Simulation summary

TASK gives an O vacancy near the interface of SiO2 on Si(001) under 1.5% biaxial compression (0.3 Å deep on the Si side of interface 1, 2 Si bonds at the site) (remark: one site in one model; shallow levels aren't counted) a stable defect charge state q from VBM to CBM of Si of 0.00 e. HISS gives a Si dangling bond (backed by two N and one O) with added OH near the interface of Si4O5N2 on Si(001) (1.9 Å deep in a-Si4O5N2, measured from interface 1) (remark: one site in one model; shallow levels aren't counted; a lower structure may be missing) a stable defect charge state q from VBM to CBM of Si of 0.00 e. HSE06 predicts that a Si dangling bond (backed by two Si and one O) with added OH near the interface of La-doped HfO2/SiO2 on Si(001) (0.4 Å into the silicon from its lower (001) interface with SiO2 (interface 4)) (remark: one site in one model; shallow levels aren't counted; a lower structure may be missing) has a stable defect charge state q from VBM to CBM of Si of 0.00 e.